Computed values

We ran r2SCAN meta-GGA on hexagonal Dy(OH)3 and found that its phonon cutoff frequency is 3803 cm^-1, its maximum longitudinal phonon frequency at the Gamma point is 3803 cm^-1, its first moment of the normalized phonon density of states is 883 cm^-1, its Debye temperature ΘD based on the mean phonon frequency ⟨ω⟩ is 1694 K, its maximum phonon gap width Δω_max is 2945 cm^-1 and its E_ZPE is 164.2 meV per atom.
We ran HSE06+SOC on BiTeI (space group P3m1) and found that its σaa/τ at zero doping and T = 300 K is 0.00055 ×10¹⁸ per Ω m s, its σaa/τ at zero doping and T = 600 K is 0.082 ×10¹⁸ per Ω m s, its σaa/τ at zero doping and T = 900 K is 0.57 ×10¹⁸ per Ω m s, its intrinsic c-axis conductivity per unit relaxation time (σc/τ) at room temperature is 0.00014 ×10¹⁸ per Ω m s, its intrinsic c-axis conductivity per unit relaxation time (σc/τ) at T = 600 K is 0.020 ×10¹⁸ per Ω m s and its intrinsic c-axis conductivity per unit relaxation time (σc/τ) at T = 900 K is 0.13 ×10¹⁸ per Ω m s.